Calculated properties

At the PET-MAD-S 1.6 (machine-learned potential) level, ordered Sn$_{0.0625}$Ge$_{0.1875}$Si$_{0.75}$ (R3m, no. 160) (under biaxial strain of +1.5% in the (0001) plane) shows a volume of 21.9 Å³/atom.
At the DFT-r2SCAN level, ScInN2 (R-3m) (+2.4% uniaxial strain along [1-100]) shows a volume of 12.2 Å³/atom.
At the DFT-PBEsol level, RuNiAl$_2$ (P4/mmm, no. 123) (under biaxial strain of -3% in the (001) plane) shows a volume of 12.1 Å³/atom.
According to PET-OMat-S (machine-learned potential), Ti$_2$CN (Cm, no. 8) has a volume of 9.9 Å³/atom.